DD-RSH-CAM gives fluorine-site arsenic in rhombohedral YOF a minimum As–Y interatomic distance in charge state -1 of 2.58 Å, an off-center distance of the As dopant, charge state -1 of 0.21 Å, a minimum As–Y interatomic distance in charge state -2 of 2.51 Å and an off-center distance of the As dopant, charge state -2 of 0.26 Å.